Computed values

We ran PBE on Ga substituting for Zn (site 3 of 5) in CdZn5S6 (P3m1) (1 in 15) and found that its lattice constant a is 3.919 Å, its lattice constant c is 19.32 Å, its mean distance from the doped site to its 4 nearest neighbours is 2.495 Å and its change in volume per atom is 1.270 %.
We ran r²SCAN on the (100) surface of ZrTiSi2 (Pmn21) (7.4 Å film) and found that its density of states within about 0.2 eV of the Fermi level is 0.536 states/eV per atom.
When Ag at the Cu position (AgCu) in chalcopyrite copper gallium diselenide (I-42d) (on 1 of 8 sublattice sites) is calculated with PBE (remark: doubtful: it includes the strain energy of another functional's geometry), the substitution energy is 0.20 eV.
When Ga at the Sn position (GaSn) (site 2 of 2) in mercury zinc tin phosphide (HgZn₂Sn₃P₆) (P-4m2) (on 1 of 6 sublattice sites) is calculated with PBE, the substitution energy is 0.01 eV.
We ran PBE on the (110) surface of stishovite (SiO2) (P42/mnm) (11.9 Å film) and found that its ionization potential is 7.96 eV. Experimentally, SiO2 (amorphous) has an ionisation energy of 9.4 eV.
When the (110) surface of Al2CoCu (P4/mmm) (6.0 Å film) is calculated with PBE, the density of states within about 0.2 eV of the Fermi level is 0.596 states/eV per atom.
We ran PBEsol on tantalum molybdenum nitride (TaMoN₂) (P-6) and found that its lattice constant a is 5.149 Å, its lattice constant c is 5.734 Å, its density is 11.54 g/cm³, its mean distance to the nearest neighbour is 2.053 Å and its mean distance from Mo to its 3 nearest neighbours is 2.050 Å.
When Sr₃SnHfTiO₉ (Amm2) is calculated with PBEsol, the mean distance from Hf to its 6 nearest neighbours is 2.040 Å.
We ran rev-vdW-DF2 on cobalt copper silicide (Co₄Cu₇Si) (P-43m) and found that its density of states within about 0.4 eV of the Fermi level is 1.149 states/eV per atom, its spin polarisation near the Fermi level is -53.47 % and its largest spin moment on one atom is 0.932 μB.
We ran PET-OMAD-S (machine-learned potential) on a neutral N interstitial (Nᵢ) in PdGa₅ intermetallic (I4/mcm) (supercell size: 24 atoms, chemical potential limit: Pd-rich) and found that its formation energy is 0.45 eV.
We ran HSE06@PBE on SnGeSi₂O₈ (Cmmm) and found that its calculated widest gap near the Fermi level is 4.469 eV and its calculated gap between filled and empty levels is 4.469 eV.
We ran PET-OMat-S+D3(BJ) (machine-learned potential) on Sn₄Se₃S₅ (Cm) and found that its shear modulus (Hill average) is 20.32 GPa, its Young's modulus (Hill average) is 51.15 GPa and its Poisson's ratio (Hill average) is 0.259.